Computed values

Crystal  Case  Method  Remark  Result
W_Ru defect at the Σ9 (221)[1-10] symmetric tilt GB in CsCl-type RuAl  1.25 solute atoms/nm²  PBEsol + Landauer transport  the same calculation in r2SCAN missed its lab check on pure metals' clean boundaries; may not be converged  specific resistance added to the clean boundary's 0.303 fΩ m²; specific resistance 1.12 fΩ m²; mean electron reflection probability 60.7 %; Landauer conductance per area 0.5411 ×10¹⁵ S/m²
gaseous SbMe2(iPr)  name: isopropyldimethylantimony  binary-encounter-Bethe (BEB) theory on G0W0 levels//ωB97X-D3(BJ)  not checked against measurements  total electron-impact ionization cross section at 70 eV 20.8 Å²; total electron-impact ionization cross section at 100 eV 19.7 Å²; total electron-impact ionization cross section at 200 eV 15.1 Å²; total electron-impact ionization cross section at 500 eV 8.57 Å²; total electron-impact ionization cross section at 1000 eV 5.13 Å²